- CuSr2Ba in Cmcm: r²SCAN+rVV10 D_calc 3.65 g cm⁻³
- Ba3VB3O9 in R-3: r²SCAN+U D_calc 4.98 g cm⁻³
- Ag3Br2Cl in P3m1: r²SCAN+rVV10 D_calc 5.05 g cm⁻³
- MgCoCm2O6 in P21/c: r²SCAN+U D_calc 9.97 g cm⁻³, net magnetic moment 0.00 μB per formula unit, spin-orbit-corrected formation energy per atom -2.731 eV per atom
- RhMg3Ca in P21/m: DFT-r2SCAN (remark: elastically unstable) D_calc 3.15 g cm⁻³
- PdMnSr4O8 in Cmmm: r²SCAN+U D_calc 5.69 g cm⁻³
- In4Mg4Ba5 in I4/m: DFT-r2SCAN (remark: elastically unstable) D_calc 4.47 g cm⁻³
- Ag3AsSe3 in R3c: DFT-r2SCAN D_calc 6.29 g cm⁻³
- Zn2Cu2La in I4/mmm: DFT-r2SCAN D_calc 7.26 g cm⁻³
- BiSn4Te5 in I4/m: r²SCAN+rVV10 (remark: elastically unstable) D_calc 6.87 g cm⁻³
- In7Te in Fm-3m: DFT-r2SCAN (remark: elastically unstable) D_calc 6.91 g cm⁻³
- hcp Fe: DFT-r2SCAN D_calc 7.62 g cm⁻³ [lab value: density = 8.28 g/cm³ (ϵ (hcp), 300 K, high-pressure phase, extrapolated to zero pressure)]
- RhMnTi4 in P4/mmm: DFT-r2SCAN D_calc 6.44 g cm⁻³
- Y3O in R-3c: DFT-r2SCAN D_calc 5.04 g cm⁻³
- Ti4NbRh3 in P4/mmm: DFT-r2SCAN (remark: elastically unstable) D_calc 8.02 g cm⁻³
- Cu3YPb2Ba2O8 in P2221: DFT-r2SCAN D_calc 7.46 g cm⁻³